When electron-induced heterolytic cleavage of gas-phase MoI into the Mo cation and the I anion is calculated with PBE0-D3(BJ)//ωB97X-D3(BJ) (remark: not checked against measurements), the thermochemical threshold at 0 K is 6.82 eV.

When the gas-phase dissociative ionization e⁻ + SnH2Et2 → SnHEt2 + H⁺ + 2 e⁻ is calculated with CCSD(T)//ωB97X-D3(BJ) (remark: not checked against measurements), the thermochemical threshold at 0 K is 16.84 eV.

When the gas-phase ion-pair formation e⁻ + Si(OEt)4 → Si(OEt)3⁺ + OEt⁻ + e⁻ is calculated with B2GP-PLYP-D3(BJ)//ωB97X-D3(BJ) (remark: not checked against measurements), the thermochemical threshold at 0 K is 9.42 eV.

When the gas-phase dissociative ionization e⁻ + Et2S → CH3CH2S⁺ (rearranged) + C2H5 + 2 e⁻ (parent molecule: diethyl sulfide) is calculated with ωB97M-V//ωB97X-D3(BJ) (remark: not checked against measurements), the thermochemical threshold at 0 K is 10.17 eV.

We ran PBE0-D3(BJ)//ωB97X-D3(BJ) on the electron-induced heterolytic cleavage MoOCl → MoCl⁺ + O⁻ in the gas phase (remark: not checked against measurements) and found that its thermochemical threshold at 0 K is 12.73 eV.

We ran ωB97M-V//ωB97X-D3(BJ) on the gas-phase ion-pair formation e⁻ + InCl(OH2) → In(OH2)⁺ + Cl⁻ + e⁻ (remark: not checked against measurements) and found that its thermochemical threshold at 0 K is 6.07 eV.

We ran PBE0-D3(BJ)//ωB97X-D3(BJ) on dissociative ionization of gaseous P(CF₃) by electron impact yielding P⁺ + CF₃ + 2 e⁻ (remark: not checked against measurements) and found that its thermochemical threshold at 0 K is 13.12 eV.

When the gas-phase dissociative ionization e⁻ + GeClBr3 → GeBr3⁺ + Cl + 2 e⁻ is calculated with CCSD(T)//ωB97X-D3(BJ) (remark: not checked against measurements), the thermochemical threshold at 0 K is 11.75 eV.

When the gas-phase electron-impact dissociative ionization e + SnCl₂Br → SnClBr⁺ + Cl + 2e is calculated with r2SCAN-D4//ωB97X-D3(BJ) (remark: not checked against measurements), the thermochemical threshold at 0 K is 11.64 eV.

When the gas-phase dissociative ionization e⁻ + WF5(NHtBu) → WF4(NHtBu)⁺ + F + 2 e⁻ is calculated with ωB97M-V//ωB97X-D3(BJ) (remark: not checked against measurements), the thermochemical threshold at 0 K is 12.22 eV.

When the gas-phase dissociative ionization e⁻ + Co(MeCp)H → Co(MeCp)⁺ + H + 2 e⁻ is calculated with r2SCAN-D4//ωB97X-D3(BJ) (remark: not checked against measurements), the thermochemical threshold at 0 K is 9.58 eV.

When the gas-phase dissociative electron attachment e⁻ + Si(iPr)Cl2 → Si(iPr)Cl⁻ + Cl is calculated with r2SCAN-D4//ωB97X-D3(BJ) (remark: not checked against measurements), the thermochemical threshold at 0 K is 2.59 eV.

When the gas-phase dissociative electron attachment e⁻ + Zr(NH2)3(NMe2) → Zr(NH2)3 + NMe2⁻ is calculated with r2SCAN-D4//ωB97X-D3(BJ) (remark: not checked against measurements), the thermochemical threshold at 0 K is 3.08 eV.

When the gas-phase ion-pair formation e⁻ + MoO2Cl(OEt) → MoO2Cl⁻ + OEt⁺ (rearranged) + e⁻ is calculated with B2GP-PLYP-D3(BJ)//ωB97X-D3(BJ) (remark: not checked against measurements; a ground state's spin is unsure), the thermochemical threshold at 0 K is 8.40 eV.

We ran PBE0-D3(BJ)//ωB97X-D3(BJ) on the gas-phase dissociative electron attachment e⁻ + RuFCl2 → RuFCl⁻ + Cl (remark: not checked against measurements) and found that its thermochemical threshold at 0 K is 0.32 eV.

When the gas-phase dissociative electron attachment e⁻ + GaF3(thf) → GaF2(thf) + F⁻ (thf: tetrahydrofuran) is calculated with r2SCAN-D4//ωB97X-D3(BJ) (remark: not checked against measurements), the thermochemical threshold at 0 K is 2.22 eV.

When the gas-phase electron-impact dissociative ionization e + SiHCl₂Br → SiCl₂Br⁺ + H + 2e is calculated with r2SCAN-D4//ωB97X-D3(BJ) (remark: not checked against measurements), the thermochemical threshold at 0 K is 11.50 eV.

We ran B2GP-PLYP-D3(BJ)//ωB97X-D3(BJ) on the gas-phase dissociative ionization e⁻ + Ta(O)H(OiPr)2 → Ta(O)H(OiPr) + OiPr⁺ (rearranged) + 2 e⁻ (remark: not checked against measurements) and found that its thermochemical threshold at 0 K is 11.18 eV.

When dissociative ionization of gaseous MoSF₂ into MoF₂ + S⁺ + 2 e⁻ by electron impact is calculated with r2SCAN-D4//ωB97X-D3(BJ) (remark: not checked against measurements), the thermochemical threshold at 0 K is 15.22 eV.

When the gas-phase dissociative ionization e⁻ + CoMe(CO)2 → CoMe(CO) + CO⁺ + 2 e⁻ is calculated with r2SCAN-D4//ωB97X-D3(BJ) (remark: not checked against measurements), the thermochemical threshold at 0 K is 15.05 eV.

When the gas-phase dissociative electron attachment e⁻ + SnMe3(NMe2) → SnMe3 + NMe2⁻ is calculated with B2GP-PLYP-D3(BJ)//ωB97X-D3(BJ) (remark: not checked against measurements), the thermochemical threshold at 0 K is 2.29 eV.

When the SOCl₂ + O⁻ channel of DEA to gaseous SO₂Cl₂ is calculated with PBE0-D3(BJ)//ωB97X-D3(BJ) (remark: not checked against measurements), the thermochemical threshold at 0 K is 2.61 eV.

When the ionizing electron–MnBr(CO)₃ collision producing MnBr(CO)₂ + CO⁺ + 2e in the gas phase is calculated with ωB97M-V//ωB97X-D3(BJ) (remark: not checked against measurements), the thermochemical threshold at 0 K is 14.77 eV.

We ran r2SCAN-D4//ωB97X-D3(BJ) on the MoF₃Cl₂ + Cl⁻ channel of DEA to gaseous MoF₃Cl₃ (remark: not checked against measurements) and found that its thermochemical threshold at 0 K is -1.49 eV.